{"formula": "cubic CsRbCdZnF₆", "sg": "#216", "xc": "PET-MAD-S 1.6 (machine-learned potential)", "average volume per atom [A^3/atom]": 16}
{"formula": "tetragonal silicon(IV) sulfide", "case": "(110)-plane biaxial strain: +1.6%, cell clamped out of plane", "xc": "PBEsol", "calculated minimum direct energy gap [eV]": 3.176}
{"formula": "rhombohedral Ti₃Mo₂", "sg": "#166", "case": "under biaxial strain of -1% in the (0001) plane", "xc": "MACE-MPA-0 (machine-learned potential)", "strain-induced change in total energy [meV per atom]": 2.213, "mean in-plane normal stress in the tension-positive convention [GPa]": -2.157}
{"formula": "monoclinic LaAlTe₂", "sg": "#6", "case": "-2.4% uniaxial strain parallel to [001]", "xc": "LDA", "wavenumber of the lowest-lying optical phonon at the Brillouin zone centre (negative if imaginary) [cm⁻¹]": 77.19}
{"formula": "rhombohedral Mg₂Pb₂S₃Se", "sg": "#160", "xc": "r2SCAN", "hole effective mass (harmonic mean over directions) [m₀]": 0.756}
{"formula": "trigonal Sr₃Ti₂ZrO₉", "sg": "#164", "case": "(0001)-plane biaxial strain: +2.4%, cell clamped out of plane", "xc": "HSE06", "calculated VBM–CBM gap [eV]": 3.5}
{"formula": "monoclinic AlGa₃TiO₈", "sg": "#8", "case": "at a pressure of 15 GPa", "xc": "PBEsol", "wavenumber of the lowest-lying optical phonon at the Brillouin zone centre (negative if imaginary) [cm⁻¹]": 55.50, "ε_∞ (isotropic average)": 4.340, "long-wavelength index of refraction (isotropic average)": 2.083}
{"formula": "triclinic Cs₂Nb₂TeSSe₄", "sg": "#1", "xc": "PET-MAD-S 1.6 (machine-learned potential)", "bulk modulus B [GPa]": 17}
{"formula": "A15 Mo3Al", "sg": "Pm-3n", "xc": "LDA", "average DOS within approximately ±0.4 eV of the Fermi level [states/eV per atom]": 0.416, "highest Γ-point phonon frequency of the simulation cell [cm⁻¹]": 358.8}
{"formula": "triclinic CdGaAlSSe₃", "sg": "#1", "xc": "HSE06", "calculated VBM–CBM gap [eV]": 3.0}
{"formula": "monoclinic sodium hydroselenide", "sg": "#11", "xc": "AM05", "remark": "without LO-TO splitting", "highest optical phonon frequency at Γ [cm⁻¹]": 2175}
{"formula": "orthorhombic SrAg₂GaSn", "sg": "#44", "xc": "PET-OMAD-S (machine-learned potential)", "wavenumber of the lowest-lying optical phonon at the Brillouin zone centre (negative if imaginary) [cm⁻¹]": 61.24}